Calculated properties

Crystal & Symmetry & Case & Method & Average ¹³C shielding constant σ [ppm] & ¹³C chemical shielding spread among crystallographic sites [ppm] \\
\hline
Br$_3$CCs$_4$N & Aem2, #39 & element: C & r²SCAN-L & 8.9 & 0 \\